CaFe2O4-type BaGd2O4
functional: DFT-HSE06
net moment: 0.00 μB per atom

LaCuNb2O7 [I-4m2]
functional: DFT-r2SCAN
net moment: 0.00 μB per atom

BaSn3S4 [Pm, #6]
functional: r²SCAN+rVV10
net moment: 0.00 μB per atom

B1 holmium monoselenide
functional: r²SCAN+rVV10
remark: 4f moments left out
net moment: 0.00 μB per atom

AlSb2Se2Cl4 [P-1, #2]
functional: DFT-r2SCAN
net moment: 0.00 μB per atom

BaCa2Ti2O7 [I4/mmm, #139]
functional: DFT-r2SCAN
net moment: 0.00 μB per atom

V3Co3Ga2 [R3m]
functional: DFT-r2SCAN
net moment: 0.00 μB per atom

ordered In0.5Al0.5Sb [P-4m2, #115]
functional: DFT-HSE06
net moment: 0.00 μB per atom

yavapaiite-type BaGe(PO4)2 [C2/m, #12]
functional: r²SCAN0
net moment: 0.00 μB per atom

ordered CdTe0.875S0.125 [P-42m, #111]
functional: r²SCAN+rVV10
net moment: 0.00 μB per atom

Mg4TiN4 [P-1, #2]
functional: DFT-r2SCAN
net moment: 0.00 μB per atom

NaFeF3 [Cmcm]
functional: r²SCAN+U
net moment: 0.00 μB per atom

β-copper hypophosphite
functional: r²SCAN+rVV10
remark: the magnetic order is undecided
net moment: 0.00 μB per atom

Fe13Ge2 [P-1, #2]
functional: DFT-PBEsol
net moment: 1.82 μB per atom

Ni7GaAs2 [I4/mmm, #139]
functional: DFT-PBEsol
net moment: 0.00 μB per atom

orthorhombic barium orthosilicate
functional: DFT-r2SCAN
net moment: 0.00 μB per atom

TiMn2B4 [Immm, #71]
functional: DFT-r2SCAN
net moment: 0.66 μB per atom

yttrium fluoride (YF3) [Pm-3m, #221]
functional: r²SCAN+rVV10
net moment: 0.00 μB per atom

Sm4InS2 [Cmcm, #63]
functional: r²SCAN+rVV10
remark: 4f moments left out; the magnetic order is undecided
net moment: 0.12 μB per atom

Ti4CO5 [C2/m, #12]
functional: DFT-r2SCAN
net moment: 0.00 μB per atom

cubic antiperovskite Ba3SnO
functional: r²SCAN+rVV10
net moment: 0.00 μB per atom

BeTe [F-43m]
functional: r²SCAN+rVV10
net moment: 0.00 μB per atom

RbSn3As3 [Pnma]
functional: r²SCAN+rVV10
net moment: 0.00 μB per atom

Ba2NdRuO6 [C2/m, #12]
functional: r²SCAN+rVV10
remark: 4f moments left out
net moment: 0.00 μB per atom

ThFeAl [C2/m, #12]
functional: DFT-r2SCAN
remark: the magnetic order is undecided
net moment: 0.00 μB per atom

lithium cadmium borate (LiCdBO3) [P-1, #2]
functional: DFT-r2SCAN
net moment: 0.00 μB per atom

SrMg2(PO4)2 [P-3, #147]
functional: DFT-r2SCAN
net moment: 0.00 μB per atom

zinc rhodium oxide (ZnRh2O4) [Fd-3m, #227]
functional: r²SCAN+rVV10
net moment: 0.00 μB per atom

(BrOF2)(AsF6) [Pna21, #33]
functional: r²SCAN+rVV10
net moment: 0.00 μB per atom

YCo3B2 [P6/mmm, #191]
functional: DFT-r2SCAN
net moment: 0.00 μB per atom

KCu2NbS4 [Ama2, #40]
functional: r²SCAN+rVV10
net moment: 0.00 μB per atom

cobalt aluminate spinel
functional: DFT-HSE06
net moment: 0.00 μB per atom